DFT results

According to TASK on r2SCAN geometries, Si-site-doped SiGe (F-43m) with 8.7×10²⁰ Ga atoms per cm³ (3.7% of that sublattice) (ordered alloy, neutral dopants in a periodic supercell, undoped r2SCAN lattice parameters, without SOC) (remark: not checked against measurements) has an energy of the conduction valley at L relative to the band edge (undoped host) of 0.541 eV and a change on doping in the energy of the conduction valley at L relative to the band edge of -0.002 eV. According to r2SCAN, crystalline GaAs (F-43m) containing 6.25 Si_As impurities per hundred As sites (1.4×10²¹ cm⁻³) (neutral dopants in a periodic supercell, undoped r2SCAN lattice parameters, without SOC) (remark: not checked against measurements) has an energy of the conduction valley at L relative to the band edge (undoped host) of 0.411 eV and a change on doping in the energy of the conduction valley at L relative to the band edge of -0.076 eV.